Crystal & System & Method & Remark & Bond cleavage energy at 0 K [eV] \\
\hline
CF$_2$Cl$_2$ → CF$_2$Cl + Cl (gas phase) & - & B2GP-PLYP-D3(BJ)//ωB97X-D3(BJ) & not checked against measurements & 3.33 \\
gas-phase dissociation BMe(AsH3) → B(AsH3) + CH3 & - & PBE0-D3(BJ)//ωB97X-D3(BJ) & not checked against measurements; a ground state's spin is unsure & 3.62 \\
NbOF$_3$ → NbF$_3$ + O (gas phase) & - & ωB97M-V//ωB97X-D3(BJ) & not checked against measurements; a ground state's spin is unsure & 7.59 \\
gas-phase dissociation Ni(EtCp) → Ni + EtCp & - & CCSD(T)//ωB97X-D3(BJ) & not checked against measurements & 3.21 \\
Ag(C$_2$H$_4$) → Ag + C$_2$H$_4$ (gas phase) & - & ωB97M-V//ωB97X-D3(BJ) & not checked against measurements & 0.09 \\
vapor-phase AlCl2(NiPr2) splitting into neutral AlCl2 and NiPr2 fragments & - & r²SCAN-D4//ωB97X-D3(BJ) & not checked against measurements & 3.61 \\
GaH$_2$(OH) → GaH(OH) + H (gas phase) & - & CCSD(T)//ωB97X-D3(BJ) & not checked against measurements & 3.39 \\
gas-phase dissociation Sc(OMe)2 → Sc(OMe) + OCH3 & - & CCSD(T)//ωB97X-D3(BJ) & not checked against measurements; spin-contaminated & 4.63 \\
vapor-phase elimination of atomic F from RuF2Cl to give RuFCl & - & B2GP-PLYP-D3(BJ)//ωB97X-D3(BJ) & not checked against measurements & 3.33 \\
Ir–Br bond in gas-phase IrBr & - & ωB97M-V//ωB97X-D3(BJ) & not checked against measurements; includes a large, rough spin-orbit shift & 3.05 \\
gas-phase dissociation Zr(tBu)Cl3 → ZrCl3 + tBu & - & PBE0-D3(BJ)//ωB97X-D3(BJ) & not checked against measurements & 2.53 \\
gas-phase dissociation MgEt(NH2) → Mg(NH2) + C2H5 & - & B2GP-PLYP-D3(BJ)//ωB97X-D3(BJ) & not checked against measurements & 2.35 \\
gas-phase dissociation n-C3F7OCH3 → n-C3F7 + OCH3 & parent molecule: heptafluoropropyl methyl ether & r²SCAN-D4//ωB97X-D3(BJ) & not checked against measurements & 3.91 \\
reaction GeH$_3$(SH)(g) → GeH$_3$(g) + SH(g) & - & r²SCAN-D4//ωB97X-D3(BJ) & not checked against measurements & 3.19 \\
gas-phase dissociation LaMe → La + CH3 & - & B2GP-PLYP-D3(BJ)//ωB97X-D3(BJ) & not checked against measurements; spin-contaminated; an atom's spin-orbit lowering may be too small & 2.67 \\
ReO$_3$Cl → ReO$_2$Cl + O (gas phase) & - & ωB97M-V//ωB97X-D3(BJ) & not checked against measurements & 5.67 \\
vapor-phase elimination of atomic Cl from AlCl2(OH2) to give AlCl(OH2) & - & B2GP-PLYP-D3(BJ)//ωB97X-D3(BJ) & not checked against measurements & 3.49 \\
the gas-phase dissociation Ru(allyl)I(CO)3 → Ru(allyl)I(CO)2 + CO & - & r²SCAN-D4//ωB97X-D3(BJ) & not checked against measurements & 1.50 \\
SnHF$_2$ → SnF$_2$ + H (gas phase) & - & PBE0-D3(BJ)//ωB97X-D3(BJ) & not checked against measurements & 0.82 \\
reaction RuO(OH)$_2$(g) → RuO(OH)(g) + OH(g) & - & CCSD(T)//ωB97X-D3(BJ) & not checked against measurements; some of this molecule's thresholds have a large triples correction; a ground state's spin is unsure & 3.31 \\
SiOF → SiO + F (gas phase) & - & r²SCAN-D4//ωB97X-D3(BJ) & not checked against measurements & 3.90 \\
the gas-phase dissociation CoHCl2 → CoCl2 + H & - & B2GP-PLYP-D3(BJ)//ωB97X-D3(BJ) & not checked against measurements; spin-contaminated & 0.83 \\
gas-phase dissociation AlMe3(NCMe) → AlMe3 + MeCN & NCMe: acetonitrile & ωB97M-V//ωB97X-D3(BJ) & not checked against measurements & 0.70 \\
gas-phase dissociation MoMe5 → MoMe4 + CH3 & - & ωB97M-V//ωB97X-D3(BJ) & not checked against measurements & 1.22 \\
gas-phase dissociation Mo(MeCp)(CO)(NO) → Mo(MeCp)(NO) + CO & - & r²SCAN-D4//ωB97X-D3(BJ) & not checked against measurements; the double hybrid and the other functionals disagree; a ground state's spin is unsure & 2.36 \\
gas-phase dissociation Mo(O)EtCl → MoOCl + C2H5 & - & ωB97M-V//ωB97X-D3(BJ) & not checked against measurements; a ground state's spin is unsure & 2.66 \\
CF$_4$ → CF$_3$ + F (gas phase) & - & r²SCAN-D4//ωB97X-D3(BJ) & not checked against measurements & 5.39 \\
the gas-phase dissociation PH(OMe) → P(OMe) + H & - & ωB97M-V//ωB97X-D3(BJ) & not checked against measurements & 3.16 \\
MoSCl → MoCl + S (gas phase) & - & ωB97M-V//ωB97X-D3(BJ) & not checked against measurements & 4.25 \\
gas-phase dissociation SiPhCl3 → SiPhCl2 + Cl & - & PBE0-D3(BJ)//ωB97X-D3(BJ) & not checked against measurements & 4.62 \\
gas-phase dissociation AlH2(OSiMe3) → AlH(OSiMe3) + H & - & B2GP-PLYP-D3(BJ)//ωB97X-D3(BJ) & not checked against measurements & 3.49 \\
gas-phase dissociation Nb(NEt2)3 → Nb(NEt2)2 + NEt2 & - & ωB97M-V//ωB97X-D3(BJ) & not checked against measurements & 3.30 \\